reaction Ru(Me-amd)2(CO)2* → Ru(CH3NC(CH3)NCH2)(Me-amd)(CO)2* + H* on Ru(0001) precovered with 10.1 H per nm², 1.59 nm² cell, Me-amd: N,N'-dimethylacetamidinate
functional: r2SCAN+rVV10//rev-vdW-DF2
remark: the same calculation in rev-vdW-DF2 missed its lab check on clean surfaces' barriers; a stray imaginary mode, so a lower structure may lie near; the search may have missed a lower arrangement of the layer; the clean surface was searched harder than the layer
energy of the transition state less that on the clean surface, both relative to the gas: 1.35 eV

dissociation of adsorbed IrCl3 into adsorbed IrCl2 and Cl on Si-precovered Ir(111) (7.8 Si atoms per nm²), in-plane cell area 1.03 nm²
functional: rev-vdW-DF2
remark: this method missed its lab check on clean surfaces' barriers; the surface itself rearranges; the clean surface's value is doubtful
energy of the transition state less that on the clean surface, both relative to the gas: -0.51 eV